DFT results

formula	system	method	remark	electric quadrupole interaction constant C_Q(⁶⁷Zn) [MHz]	asymmetry parameter η of the electric field gradient tensor
amorphous InGaZnO4	Zn atom (bonded to 5 O at 1.96 to 2.30 Å), defect-free, quenched sample 3	r2SCAN	such values missed their lab check; a learned potential made the glass	26.1	0.72